First-principles data

N2H4 adsorbed on Hf/N-terminated HfN(100); rev-vdW-DF2 (remark: the program warned about an electronic state); shortest N–Hf bond length between adsorbate and surface: 2.49 Å; N–H bond distance in the adsorbate: 1.03 Å; N–N bond distance in the adsorbate: 1.46 Å